Calculated properties

- freestanding (010)-oriented brookite (Pbca) TiO2 film 6 cation layers thick, indexed on a 9.2 × 5.4 × 5.1 Å cell, with 2 H2O taken up on each face per 47 Å² cell: PBEsol on r2SCAN+rVV10 geometries (remark: not checked against measurements; these methods wrongly put other TiO2 phases below rutile) energy with respect to bulk rutile (P42/mnm) and gas-phase H2O at 0 K -7.9 meV per cation, bulk energy of the corresponding polymorph with respect to rutile (P42/mnm) -41.9 meV per cation
- NbBr5 on Si-terminated NbSi2(10-12) with 13.7 preadsorbed Si atoms per nm², 1.53 nm² cell: r2SCAN+rVV10//rev-vdW-DF2 (remark: the same calculation in rev-vdW-DF2 missed its lab check on clean surfaces; the surface itself rearranges; the layer has a lower arrangement that the search missed) adsorption energy E_ads (negative = bound) -2.24 eV
- aqueous [Hg(NH2OH)2(H2O)2]²⁺, square planar, singlet, ligand bound by 2 amine N, protonated at O on N ×2; ligand, in any protonation state: hydroxylamine: ωB97M-V/SMD//B3LYP-D4 with 12 explicit outer waters total IAO charge on the outer water molecules 0.46 e
- CH2CH2OH adsorbate on Ir(111) with a preadsorbed Me-amd density of 2.5 nm⁻², 1.61 nm² cell, Me-amd: N,N'-dimethylacetamidinate: optB88-vdW//rev-vdW-DF2 (remark: the same calculation in rev-vdW-DF2 missed its lab check on clean surfaces) formation energy (gas-phase references: CH4, H2O, H2) 1.43 eV
- AuAl2 in Fm-3m, B trapped at a vacancy of Al, B next to 7 Al and 1 Au, one Au atom moved from its own site to a site of Al: r²SCAN Bader charge on B -2.45 e, volume of the B atom's Bader basin 22.0 Å^3
- HCl adsorbed on the Si-terminated CoSi2(111) surface pre-covered by 9.0 Cl nm⁻², 1.12 nm² cell: optB88-vdW//rev-vdW-DF2 (remark: the same calculation in rev-vdW-DF2 missed its lab check on clean surfaces; the surface itself rearranges; may include a further rebuilding of the surface) adsorption energy E_ads (negative = bound) -0.22 eV, change in adsorbate binding energy from the clean surface (positive = weakened, negative = strengthened) 0.03 eV
- Ru impurity in the coherent twin boundary (Σ3 [1-10](111) symmetric tilt) of FCC Rh, substituting for Rh, 3.2 solute atoms per nm²: PBEsol + Landauer transport (remark: the same calculation in r2SCAN missed its lab check on pure metals' clean boundaries; the solute hardly binds there; the solute's site lies off the boundary plane; may not be converged) excess specific resistance relative to the clean boundary 0.0296 fΩ m², RA product 0.108 fΩ m², electron reflection coefficient R (mean) 19.1 %, Landauer conductance divided by cross-sectional area 1.778 ×10¹⁵ S/m²
- Ge(111) surface with each topmost Ge atom bonded to one H atom, etch step (*Ge)GeHF2 + HF(g) → *GeH + GeHF3(g) (HF breaking the last Ge-Ge back bond), 1.25 nm² cell: transition-state theory on HSE06-D3(BJ)//r2SCAN+rVV10 with a ωB97M-V cluster correction (remark: r2SCAN+rVV10 missed its lab check on barriers) common logarithm of the rate in s⁻¹ per empty site for crossing the barrier from the gas at 1 Torr and 25 °C -24.9, common logarithm of the rate in s⁻¹ per empty site for crossing the barrier from the gas at 1 Torr and 250 °C -12.8, common logarithm of the rate in s⁻¹ per empty site for crossing the barrier from the gas at 1 Torr and 600 °C -6.3, log10 of the forward rate constant (s⁻¹) at 25 °C, starting from the adsorbed reactant -20.5, log10 of the forward rate constant (s⁻¹) at 250 °C, starting from the adsorbed reactant -6.5, log10 of the forward rate constant (s⁻¹) at 600 °C, starting from the adsorbed reactant 1.0